Q: What does r2SCAN with spin–orbit coupling give for negative charge carriers (e⁻) in monoclinic Bi3O6Sc (P2_1/c)?
A: The Seebeck coefficient at 300 K (doping 1e+18 per cm³) is -437 μV/K, the Seebeck coefficient at 300 K (doping 1e+19 per cm³) is -244 μV/K, the Seebeck coefficient at 300 K (doping 1e+20 per cm³) is -86 μV/K and the Seebeck coefficient at 300 K (doping 1e+21 per cm³) is -69 μV/K.

Q: What does r2SCAN with spin–orbit coupling give for mobile holes (h⁺) in α-CNb2 (Pnma) (remark: The undoped crystal's own electrons and holes change the coefficient by 10 μV/K or more up to 10²¹ per cm³ at 300 K, up to 10²¹ at 600 K and up to 10²¹ at 900 K, and the second set's often at heavier doping and lower temperature too. Those values, of which some even have their sign reversed, hang on the overlap, and on giving electrons and holes the same relaxation time. r2SCAN can close a real gap)?
A: The Seebeck coefficient at 300 K (doping 1e+18 per cm³) is -29 μV/K, the Seebeck coefficient at 300 K (doping 1e+19 per cm³) is -29 μV/K, the Seebeck coefficient at 300 K (doping 1e+20 per cm³) is -28 μV/K and the Seebeck coefficient at 300 K (doping 1e+21 per cm³) is -23 μV/K.

Q: What does r2SCAN with spin–orbit coupling give for negative charge carriers (e⁻) in hexagonal AlBa2InO5 (P6_3/mmc)?
A: The Seebeck coefficient at 300 K (doping 1e+18 per cm³) is -396 μV/K, the Seebeck coefficient at 300 K (doping 1e+19 per cm³) is -208 μV/K and the Seebeck coefficient at 300 K (doping 1e+20 per cm³) is -68 μV/K.

Task: estimate the HSE06 with spin–orbit coupling result for holes in wurtzite ZnS (P63mc).
Answer: Seebeck coefficient at 300 K (doping 1e+20 per cm³) 174 μV/K and Seebeck coefficient at 300 K (doping 1e+21 per cm³) 62 μV/K

Task: estimate the HSE06 with spin–orbit coupling result for mobile holes (h⁺) in cubic AgBiCaSr (F-43m).
Answer: Seebeck coefficient at 300 K (doping 1e+18 per cm³) 8 μV/K, Seebeck coefficient at 300 K (doping 1e+19 per cm³) 90 μV/K, Seebeck coefficient at 300 K (doping 1e+20 per cm³) 99 μV/K and Seebeck coefficient at 300 K (doping 1e+21 per cm³) 35 μV/K

Task: estimate the HSE06 with spin–orbit coupling result for holes in BaSrInNbO6 (F-43m).
Answer: Seebeck coefficient at 300 K (doping 1e+18 per cm³) 734 μV/K, Seebeck coefficient at 300 K (doping 1e+19 per cm³) 536 μV/K, Seebeck coefficient at 300 K (doping 1e+20 per cm³) 340 μV/K and Seebeck coefficient at 300 K (doping 1e+21 per cm³) 159 μV/K

Q: What does r2SCAN with spin–orbit coupling give for mobile holes (h⁺) in hexagonal As4Ca3P2Sr3 (P-62m) (remark: The undoped crystal's own electrons and holes change the coefficient by 10 μV/K or more up to 10¹⁹ per cm³ at 600 K and up to 10²⁰ at 900 K, and the second set's often at heavier doping and lower temperature too. Those values, of which some even have their sign reversed, hang on the gap, and on giving electrons and holes the same relaxation time. r2SCAN usually makes a gap too narrow. HSE06 gives these bands a gap of 0.65 eV)?
A: The Seebeck coefficient at 300 K (doping 1e+18 per cm³) is 420 μV/K, the Seebeck coefficient at 300 K (doping 1e+19 per cm³) is 230 μV/K, the Seebeck coefficient at 300 K (doping 1e+20 per cm³) is 92 μV/K and the Seebeck coefficient at 300 K (doping 1e+21 per cm³) is 31 μV/K.

Task: estimate the r2SCAN with spin–orbit coupling result for negative charge carriers (e⁻) in orthorhombic BiNO4 (Aem2).
Answer: Seebeck coefficient at 300 K (doping 1e+18 per cm³) -636 μV/K, Seebeck coefficient at 300 K (doping 1e+19 per cm³) -437 μV/K, Seebeck coefficient at 300 K (doping 1e+20 per cm³) -240 μV/K and Seebeck coefficient at 300 K (doping 1e+21 per cm³) -53 μV/K

Q: What does r2SCAN with spin–orbit coupling give for negative charge carriers (e⁻) in monoclinic BCs3P2 (C2/c)?
A: The Seebeck coefficient at 300 K (doping 1e+18 per cm³) is -523 μV/K, the Seebeck coefficient at 300 K (doping 1e+19 per cm³) is -327 μV/K, the Seebeck coefficient at 300 K (doping 1e+20 per cm³) is -152 μV/K and the Seebeck coefficient at 300 K (doping 1e+21 per cm³) is -47 μV/K.

Task: estimate the r2SCAN with spin–orbit coupling result for electrons in TaP (I41md) (remark: The undoped crystal's own electrons and holes change the coefficient by 10 μV/K or more up to 10²⁰ per cm³ at 300 K, up to 10²⁰ at 600 K and up to 10²¹ at 900 K, and the second set's often at heavier doping and lower temperature too. Those values hang on the overlap, and on giving electrons and holes the same relaxation time. r2SCAN can close a real gap. HSE06 gives these bands no gap).
Answer: Seebeck coefficient at 300 K (doping 1e+18 per cm³) -13 μV/K, Seebeck coefficient at 300 K (doping 1e+19 per cm³) -22 μV/K, Seebeck coefficient at 300 K (doping 1e+20 per cm³) -78 μV/K and Seebeck coefficient at 300 K (doping 1e+21 per cm³) -56 μV/K

Q: What does HSE06 with spin–orbit coupling give for negative charge carriers (e⁻) in orthorhombic Ag2Cl4Pd (Cmce)?
A: The Seebeck coefficient at 300 K (doping 1e+18 per cm³) is -694 μV/K, the Seebeck coefficient at 300 K (doping 1e+19 per cm³) is -496 μV/K, the Seebeck coefficient at 300 K (doping 1e+20 per cm³) is -300 μV/K and the Seebeck coefficient at 300 K (doping 1e+21 per cm³) is -119 μV/K.

Q: What does HSE06 with spin–orbit coupling give for electrons in Zn2Ge3O8 (C2/m)?
A: The Seebeck coefficient at 300 K (doping 1e+18 per cm³) is -340 μV/K, the Seebeck coefficient at 300 K (doping 1e+19 per cm³) is -157 μV/K and the Seebeck coefficient at 300 K (doping 1e+20 per cm³) is -43 μV/K.